Computed values

r²SCAN's bands fitted to HSE06's (with spin-orbit coupling) gives tetragonal AgGaS$_{2}$ an input bandgap (HSE06+SOC) of 2.28 eV.